* fluorinated α-Al2O3(0001) with 10.2×10¹⁴ F/cm², reaction Al(NH2)2* + F* → Al vacancy + AlF(NH2)2(g) at a top Al atom (originally bonded to 3 F and 3 O), in a rebuilt form of the surface, 1.37 nm² cell: ωB97M-V//r²SCAN+rVV10 (remark: not checked against measurements; the surface has many rebuilt forms, and lower ones may exist) energy cost of releasing the etch product from the surface into the gas phase 6.34 eV
* fluorinated (-111) surface of monoclinic HfO2 with 18.3 F atoms per nm², reaction Hf(acac)* + 3 F* → Hf vacancy + HfF3(acac)(g) at a top Hf atom (originally bonded to 6 F; already out on the surface, 6.3 Å from its lattice site), in a rebuilt form of the surface, 1.31 nm² cell: RPBE//r²SCAN+rVV10 (remark: not checked against measurements; the surface has many rebuilt forms, and lower ones may exist; the surface is metastable, as it has a lower form) energy cost of releasing the etch product from the surface into the gas phase 0.50 eV
* α-AlF3(01-12) at its sixfold site, reaction Al(SCH3)2* + F* → Al vacancy + AlF(SCH3)2(g) at a top Al atom (originally bonded to 6 F), 1.92 nm² cell: HSE06-D3(BJ)//r²SCAN+rVV10 (remark: not checked against measurements) energy cost of releasing the etch product from the surface into the gas phase 5.43 eV
* β-ZrF4(100) with one extra ZrF4 unit, reaction Zr(HCOO)* + 3 F* → ZrF3(HCOO)(g) at the added Zr atom (originally bonded to 6 F), 1.54 nm² cell: ωB97M-V//r²SCAN+rVV10 (remark: not checked against measurements) energy cost of releasing the etch product from the surface into the gas phase 2.72 eV